Calculated properties

Formula & Space group & Case & Functional & Remark & Result \\
\hline
Co & P6$_3$/mmc & free-standing wire, 1.34 nm across and running along [0001],, 54 atoms/cell & r2SCAN on rescaled PBEsol geometries & a lower magnetic state may have been missed & density of states at the Fermi level 0.600 states/(eV atom) \\
AuAl2 & Fm-3m & free-standing 0.57 nm diameter [110] nanowire, 6 atoms per repeat, as Al4Au2 & RPBE on rescaled r2SCAN geometries & partly reconstructed from the ideal cut; run without spin, though it may be magnetic & density of states at the Fermi level (broadened, with the Fermi level inside its gap) 0.231 states/(eV atom) \\
Cu & Fm-3m & randomly placed Zn atoms on Cu sites, 12.0 per 100 lattice sites & LDA on PBEsol geometries & - & density of states at the Fermi level 0.29 states/(eV atom) \\
RuSi & Pm$\bar{3}$m & free-standing wire, 0.96 nm across and running along [110],, 24 atoms per unit cell, composition Ru$_{12}$Si$_{12}$ & RPBE on rescaled r2SCAN geometries & - & density of states at the Fermi level 0.395 states/(eV atom) \\